Calculated properties

| crystal | space group | theory | remark | result |
|---|---|---|---|---|
| Ca5Ge3O11 | P-1 | r²SCAN with HSE06 band edges | only lower bounds | p-type pinning level above the valence band edge 1.26 eV; E_C − E_F at the n-type dopability limit 0.83 eV |
| In2AlAs3 | I-4m2 | r²SCAN+rVV10 with HSE06 band edges | - | p-type pinning level above the valence band edge -0.50 eV; E_C − E_F at the n-type dopability limit -0.67 eV |
| Mg6Se5S | C2/m | r²SCAN with HSE06 band edges | - | p-type pinning level above the valence band edge -0.02 eV; E_C − E_F at the n-type dopability limit -0.18 eV |
| ZnSO4 | Pnma | r²SCAN with HSE06 band edges | only lower bounds; By its imaginary polar vibration the perfect crystal would distort at 0 K, and these numbers are for the undistorted form | p-type pinning level above the valence band edge 1.49 eV; E_C − E_F at the n-type dopability limit 2.41 eV |
| kesterite Ag2ZnSiSe4 | - | r²SCAN with HSE06 band edges | - | p-type pinning level above the valence band edge 0.22 eV; E_C − E_F at the n-type dopability limit 0.75 eV |
| Hf2N2S | P-3m1 | r²SCAN with HSE06 band edges | - | p-type pinning level above the valence band edge 0.01 eV; E_C − E_F at the n-type dopability limit -1.06 eV |
| SrB2S4 | P21/c | r²SCAN with HSE06 band edges | - | p-type pinning level above the valence band edge 0.14 eV; E_C − E_F at the n-type dopability limit 1.64 eV |
| Ti3O3N2 | Cmcm | r²SCAN with HSE06 band edges | - | p-type pinning level above the valence band edge 2.04 eV; E_C − E_F at the n-type dopability limit 0.78 eV |
| CaCu2O4 | I41/a | r²SCAN with HSE06 band edges | - | p-type pinning level above the valence band edge 0.58 eV; E_C − E_F at the n-type dopability limit -1.55 eV |
| GaAl3N4 | Pm | r²SCAN with HSE06 band edges | - | p-type pinning level above the valence band edge 0.23 eV; E_C − E_F at the n-type dopability limit -0.07 eV |
| alpha-BaCu2Se2 | - | r²SCAN with HSE06 band edges | - | p-type pinning level above the valence band edge -0.61 eV; E_C − E_F at the n-type dopability limit 1.25 eV |
| MgAl2O4 spinel | Fd-3m | r²SCAN with HSE06 band edges | only lower bounds | p-type pinning level above the valence band edge 2.44 eV |
| KB21H18 | C2 | r²SCAN with HSE06 band edges | only lower bounds | p-type pinning level above the valence band edge 1.31 eV |
| KBiS2 | R-3m | r²SCAN+rVV10 with HSE06 band edges | - | p-type pinning level above the valence band edge 0.60 eV; E_C − E_F at the n-type dopability limit 0.12 eV |
| marcasite-type FeP2 | Pnnm | r²SCAN with HSE06 band edges | - | p-type pinning level above the valence band edge 0.01 eV; E_C − E_F at the n-type dopability limit -0.86 eV |
| two-layer pseudowollastonite (CaSiO3) | - | r²SCAN with HSE06 band edges | only lower bounds | p-type pinning level above the valence band edge 1.14 eV; E_C − E_F at the n-type dopability limit 0.93 eV |
| HgBeTe2 | I-42d | r²SCAN+rVV10 with HSE06 band edges | - | p-type pinning level above the valence band edge -0.53 eV; E_C − E_F at the n-type dopability limit 0.79 eV |
| ordoñezite (ZnSb2O6) | - | r²SCAN with HSE06 band edges | - | p-type pinning level above the valence band edge 1.58 eV; E_C − E_F at the n-type dopability limit -1.44 eV |
| chalcopyrite-ordered GaSb0.5As0.5 | - | r²SCAN+rVV10 with HSE06 band edges | - | p-type pinning level above the valence band edge -0.88 eV; E_C − E_F at the n-type dopability limit -0.20 eV |
| AgGaSiS4 | I-4 | r²SCAN with HSE06 band edges | - | p-type pinning level above the valence band edge 0.69 eV; E_C − E_F at the n-type dopability limit 1.52 eV |
| SrS3 | P-421m | r²SCAN with HSE06 band edges | only lower bounds | p-type pinning level above the valence band edge -0.25 eV; E_C − E_F at the n-type dopability limit 1.08 eV |
| chalcopyrite GaAs0.5P0.5 | I-42d | r²SCAN with HSE06 band edges | - | p-type pinning level above the valence band edge -0.74 eV; E_C − E_F at the n-type dopability limit 0.03 eV |
| Cu2InGaO4 | P-3m1 | r²SCAN with HSE06 band edges | - | p-type pinning level above the valence band edge -0.43 eV; E_C − E_F at the n-type dopability limit 0.74 eV |
| CuAu-ordered Ga0.5Al0.5N | P-4m2 | r²SCAN with HSE06 band edges | - | p-type pinning level above the valence band edge 0.15 eV; E_C − E_F at the n-type dopability limit -0.82 eV |
| TbBi2O4Br | P4/mmm | r²SCAN with HSE06 band edges | - | p-type pinning level above the valence band edge 0.69 eV; E_C − E_F at the n-type dopability limit -0.68 eV |
| Hf2RhIrAs2 | Pm | r²SCAN with HSE06 band edges | - | p-type pinning level above the valence band edge -0.53 eV; E_C − E_F at the n-type dopability limit -0.87 eV |
| aktashite (Cu6Hg3As4S12) | - | r²SCAN with HSE06 band edges | - | p-type pinning level above the valence band edge -0.08 eV; E_C − E_F at the n-type dopability limit 0.88 eV |
| 6H-perovskite Ba3MgSb2O9 | - | r²SCAN with HSE06 band edges | - | p-type pinning level above the valence band edge 0.95 eV; E_C − E_F at the n-type dopability limit 0.84 eV |
| ZnBeSe2 | I-42d | r²SCAN with HSE06 band edges | - | p-type pinning level above the valence band edge -0.52 eV; E_C − E_F at the n-type dopability limit 0.85 eV |
| ordered Sr0.8Ca0.2O | I4/m | r²SCAN with HSE06 band edges | only lower bounds | p-type pinning level above the valence band edge 0.32 eV; E_C − E_F at the n-type dopability limit 0.00 eV |
| ZnSnAsP | I212121 | r²SCAN with HSE06 band edges | - | p-type pinning level above the valence band edge -0.11 eV; E_C − E_F at the n-type dopability limit -0.06 eV |
| wurtzite-stannite Cu2CdGeS4 | Pmn21 | r²SCAN with HSE06 band edges | - | p-type pinning level above the valence band edge 0.16 eV; E_C − E_F at the n-type dopability limit 0.59 eV |